DFT results

monoclinic SiBr2Cl4 [C2] by r2SCAN+rVV10 with independent particles and HSE06's gap, where absorption reaches 1 per μm -> photon energy at which absorption reaches 1 per μm 2.02 eV
rhombohedral MgTiCl6 [R3], gap: G0W0, wavelength: 238, thickness: 500 by r2SCAN+rVV10 with independent particles and G0W0's gap, where absorption reaches 1 per μm -> photon energy at which absorption reaches 1 per μm 4.44 eV
LuAgMgS3 [R3m], gap: HSE06, wavelength: 589, thickness: 500 by PBEsol with independent particles and HSE06's gap, where absorption reaches 1 per μm (remark: by direct transitions alone, 0.90 eV above the indirect gap) -> photon energy at which absorption reaches 1 per μm 2.87 eV
tetragonal RbSn2F5 [I4/mmm] by an independent-particle absorption spectrum (r2SCAN+rVV10, shifted to HSE06's gap) -> photon energy at which absorption reaches 1 per μm 4.22 eV, electronic permittivity by independent particles 3.44, spread of the onset of absorption between polarisations 0.69 eV, theoretical height of the onset of absorption above the band gap 0.00 eV
rhombohedral Rb6(TeO3)TeF2 [R3m] by r2SCAN with independent particles and HSE06's gap, where absorption reaches 1 per μm (remark: by direct transitions alone, 0.07 eV above the indirect gap) -> photon energy at which absorption reaches 1 per μm 3.20 eV
rhombohedral NaAsTe2 [R-3m] by r2SCAN+rVV10 with independent particles and G0W0's gap, where absorption reaches 1 per μm (remark: by direct transitions alone, 0.29 eV above the indirect gap) -> photon energy at which absorption reaches 1 per μm 1.52 eV
orthorhombic GaAl2AsS3 [Pmm2] by r2SCAN+rVV10 with independent particles and HSE06's gap, where absorption reaches 1 per μm (remark: by direct transitions alone, 0.50 eV above the indirect gap) -> photon energy at which absorption reaches 1 per μm 3.25 eV
hexagonal NbSBr3 [P6_3/m] by an independent-particle absorption spectrum (r2SCAN+D4, shifted to HSE06's gap) (remark: by direct transitions alone, 0.15 eV above the indirect gap) -> photon energy at which absorption reaches 1 per μm 1.93 eV
Li3SrAlTe4 [P-43m] by r2SCAN with independent particles and HSE06's gap, where absorption reaches 1 per μm (remark: 0.39 eV above the gap) -> photon energy at which absorption reaches 1 per μm 3.16 eV
KNaPdTe2 [Cmc21], gap: own, wavelength: 2000, thickness: 500 by r2SCAN with independent particles and r2SCAN's gap, where absorption reaches 1 per μm (remark: by direct transitions alone, 0.44 eV above the indirect gap) -> photon energy at which absorption reaches 1 per μm 1.36 eV
ScGa2Cl4F [P4/mmm] by r2SCAN+rVV10 with independent particles and HSE06's gap, where absorption reaches 1 per μm -> photon energy at which absorption reaches 1 per μm 3.50 eV
tetragonal Cs3P7 [P4_1] by r2SCAN with independent particles and HSE06's gap, where absorption reaches 1 per μm (remark: by direct transitions alone, 0.06 eV above the indirect gap) -> photon energy at which absorption reaches 1 per μm 3.16 eV
alpha-germanium selenide by r2SCAN+rVV10 with independent particles and r2SCAN+rVV10's gap, where absorption reaches 1 per μm -> photon energy at which absorption reaches 1 per μm 1.54 eV
orthorhombic Na4SbH [Cmc2_1] by r2SCAN with independent particles and r2SCAN's gap, where absorption reaches 1 per μm (remark: by direct transitions alone, 0.33 eV above the indirect gap) -> photon energy at which absorption reaches 1 per μm 1.88 eV
tetragonal cesium tetrachlorogallate (CsGaCl4) [I4_1/a], gap: HSE06, wavelength: 589, thickness: 500 by r2SCAN+rVV10 with independent particles and HSE06's gap, where absorption reaches 1 per μm (remark: by direct transitions alone, 0.14 eV above the indirect gap) -> photon energy at which absorption reaches 1 per μm 6.16 eV
triclinic Y6PtI10 [P-1] by r2SCAN+rVV10 with independent particles and HSE06's gap, where absorption reaches 1 per μm (remark: by direct transitions alone, 0.14 eV above the indirect gap) -> photon energy at which absorption reaches 1 per μm 1.24 eV
tetragonal Li2Cd3SiAs4 [I-42m] by r2SCAN with independent particles and r2SCAN's gap, where absorption reaches 1 per μm -> photon energy at which absorption reaches 1 per μm 0.61 eV
cubic Rb3TeF [Pm-3m] by r2SCAN with independent particles and HSE06's gap, where absorption reaches 1 per μm -> photon energy at which absorption reaches 1 per μm 3.06 eV
rhombohedral Ba2SrUO6 [R-3], gap: HSE06, wavelength: 589, thickness: 500 by PBEsol with independent particles and HSE06's gap, where absorption reaches 1 per μm -> photon energy at which absorption reaches 1 per μm 4.79 eV
rhombohedral Rb2K2BeAs2 [R-3m] by an independent-particle absorption spectrum (r2SCAN, shifted to HSE06's gap) (remark: by direct transitions alone, 0.90 eV above the indirect gap) -> photon energy at which absorption reaches 1 per μm 2.27 eV
Ca2Sn3Te5 [I4/mmm], gap: own, wavelength: 589, thickness: 500 by r2SCAN+rVV10 with independent particles and r2SCAN+rVV10's gap, where absorption reaches 1 per μm -> photon energy at which absorption reaches 1 per μm 0.59 eV
orthorhombic indium monosulfide [Pnnm] by r2SCAN with independent particles and rev-vdW-DF2's gap, where absorption reaches 1 per μm (remark: by direct transitions alone, 0.72 eV above the indirect gap) -> photon energy at which absorption reaches 1 per μm 1.44 eV
tetragonal AlTiTaO6 [P-42_1m] by r2SCAN with independent particles and G0W0's gap, where absorption reaches 1 per μm (remark: 0.45 eV above the gap) -> photon energy at which absorption reaches 1 per μm 4.72 eV
K2NaPO4 [I-4], gap: HSE06, wavelength: 589, thickness: 500 by r2SCAN+rVV10 with independent particles and HSE06's gap, where absorption reaches 1 per μm (remark: by direct transitions alone, 1.25 eV above the indirect gap) -> photon energy at which absorption reaches 1 per μm 7.28 eV
K2PtTe [Cmcm] by r2SCAN+rVV10 with independent particles and r2SCAN+rVV10's gap, where absorption reaches 1 per μm -> photon energy at which absorption reaches 1 per μm 0.40 eV
Cs2Ag3I7 [Pm] by r2SCAN+rVV10 with independent particles and HSE06's gap, where absorption reaches 1 per μm (remark: 0.41 eV above the gap) -> photon energy at which absorption reaches 1 per μm 2.13 eV
monoclinic NaAs [P2_1/c] by an independent-particle absorption spectrum (r2SCAN, shifted to HSE06's gap) (remark: by direct transitions alone, 0.07 eV above the indirect gap) -> photon energy at which absorption reaches 1 per μm 1.26 eV
Cs2SCl5 [P4/mmm] by r2SCAN+rVV10 with independent particles and HSE06's gap, where absorption reaches 1 per μm (remark: 0.33 eV above the gap) -> photon energy at which absorption reaches 1 per μm 1.98 eV
orthorhombic Cs2BeGeSe4 [Fddd], gap: HSE06, wavelength: 345, thickness: 500 by r2SCAN+rVV10 with independent particles and HSE06's gap, where absorption reaches 1 per μm (remark: by direct transitions alone, 0.32 eV above the indirect gap) -> photon energy at which absorption reaches 1 per μm 3.21 eV
orthorhombic germanium disulfide (GeS2) [Pnma], gap: HSE06, wavelength: 589, thickness: 500 by r2SCAN with independent particles and HSE06's gap, where absorption reaches 1 per μm (remark: 0.40 eV above the gap) -> photon energy at which absorption reaches 1 per μm 2.80 eV
monoclinic Br3F [Cm] by r2SCAN+rVV10 with independent particles and HSE06's gap, where absorption reaches 1 per μm (remark: by direct transitions alone, 0.12 eV above the indirect gap) -> photon energy at which absorption reaches 1 per μm 3.08 eV
monoclinic RbSbO2 [C2/c] by r2SCAN with independent particles and HSE06's gap, where absorption reaches 1 per μm -> photon energy at which absorption reaches 1 per μm 3.46 eV